Simulation summary

MnCrPt6 [P4/mmm, tetragonal] by SevenNet-l3i5 (machine-learned potential) → energy of mixing from MnPt3 and CrPt3 in the Pm-3m structure -10.81 meV/atom